C10H13NO3 (No. 2) by r2SCAN with spin–orbit coupling → r2SCAN gap with the coupling 2.59 eV
RbHgIrF6 (No. 149) by r2SCAN with spin–orbit coupling → r2SCAN gap with the coupling 0.73 eV
BaPd(PO4)2 (No. 12) by r2SCAN with spin–orbit coupling → r2SCAN gap with the coupling 1.30 eV
RbCeGaS4 (No. 11) by r2SCAN with spin–orbit coupling → r2SCAN gap with the coupling 0.43 eV
C16H18ClNO (No. 2) by r2SCAN with spin–orbit coupling → r2SCAN gap with the coupling 2.97 eV
Fr3Sn2Br7 (No. 139) by r2SCAN with spin–orbit coupling → r2SCAN gap with the coupling 0.85 eV
RaPb2O2Te (No. 11) by r2SCAN with spin–orbit coupling → r2SCAN gap with the coupling 1.66 eV
kieserite (MgSO4·H2O) by r2SCAN with spin–orbit coupling → r2SCAN gap with the coupling 6.45 eV
C22H36N4O12 (No. 2) by r2SCAN with spin–orbit coupling → r2SCAN gap with the coupling 2.98 eV
Cs3VO3S (P21/m) by r2SCAN with spin–orbit coupling → r2SCAN gap with the coupling 3.44 eV
CsRbSiTeS2 (C2/m) by r2SCAN with spin–orbit coupling → r2SCAN gap with the coupling 2.35 eV
C13H16N4O2 (No. 2) by r2SCAN with spin–orbit coupling → r2SCAN gap with the coupling 2.86 eV
K2Li2ZrSe4 (No. 12) by r2SCAN with spin–orbit coupling → r2SCAN gap with the coupling 1.14 eV
BaLa2PdO5 (P4/mbm) by r2SCAN with spin–orbit coupling → r2SCAN gap with the coupling 2.77 eV
KI (potassium iodide) (No. 221) by r2SCAN with spin–orbit coupling → r2SCAN gap with the coupling 4.10 eV [measured: KI (Fm-3m): band gap = 6.17 eV]
Ra3Rh2H12 (P-3m1) by r2SCAN with spin–orbit coupling → r2SCAN gap with the coupling 3.20 eV